Computed values

1. rhombohedral Ga2Al4Si5P5 (No. 160): r²SCAN V/N 20.5 Å³/atom